First-principles data

We ran r2SCAN+rVV10 with HSE06 band edges on a S-on-Te antisite defect in orthorhombic ordered CdTe0.75S0.25 (Pmm2) (2g site at (0, 0.26, 0.77), under growth conditions most favorable to the defect) and found that its formation energy (EF = Eg/2) is 0.12 eV. We ran r2SCAN with HSE06 band edges on Ga on Al's site in GaAl3P4 (P-43m) (in the growth that favours it most) and found that its formation energy (EF = Eg/2) is 0.01 eV. When Al-site Si in monoclinic InAl2As3 (Cc) (Wyckoff position 4a at (0.0, 0.42, 1), chemical potentials most favourable to the defect) is calculated with r2SCAN+rVV10 with HSE06 band edges (remark: further charges may be stable), the formation energy (EF = Eg/2) is 0.40 eV. When Se-site F in orthorhombic MgHg2Se3 (Imm2) (Wyckoff site 2b, x = 0, y = 0.5, z = 0.27, growth conditions minimizing the defect formation energy) is calculated with r2SCAN+rVV10 with HSE06 band edges, the formation energy (EF = Eg/2) is 0.78 eV. When a S-on-Zn antisite defect in monoclinic Zn3TeS2 (Cc) (Wyckoff position 4a at (0.04, 0.4, 0.03), chemical potentials most favourable to the defect) is calculated with r2SCAN with HSE06 band edges, the formation energy (EF = Eg/2) is 3.15 eV. We ran r2SCAN with HSE06 band edges on a substitutional Y atom in diamond cubic Si (under the most favorable growth conditions for the defect) and found that its formation energy (EF = Eg/2) is 4.06 eV. We ran r2SCAN with HSE06 band edges on O-site F in beta-BeO (under the most favorable growth conditions for the defect) and found that its formation energy (EF = Eg/2) is 0.51 eV. When Be vacancy in CdBeS2 (I-42d) (in the growth that favours it most) is calculated with r2SCAN with HSE06 band edges, the formation energy (EF = Eg/2) is 1.33 eV.